in-plane diffusion of F in the Σ3 (111)/[1$\bar{1}$0] symmetric tilt GB of BCC W by r2SCAN (remark: this method missed its lab check) → F interstitial migration barrier along [1$\bar{1}$0] 0.55 eV, F interstitial migration barrier along [11$\bar{2}$] 0.55 eV